DFT-LDA run on KTaO3 with the perovskite structure, (111) film at +2% biaxial strain, space group Cm (remark: not checked against measurements) finished: strain energy E_strain relative to the zero-stress cell = 56.3 meV per formula unit, mean in-plane stress (positive for tension) = 7.2 GPa